Simulation summary

Calculations on MoGeSi in C2/m, monoclinic with PBEsol yield a ρ(300 K) of 18.9 μΩ cm.
Calculations on Pt2Ni2GeSi in P4mm, tetragonal with PBEsol yield a ρ(300 K) of 10.7 μΩ cm.
Calculations on Ru2RhAl3 in Cmmm, orthorhombic with r2SCAN yield a ρ(300 K) of 8.1 μΩ cm.
Calculations on ZrRuPtZn in Pmmm with r2SCAN yield a ρ(300 K) of 10.1 μΩ cm.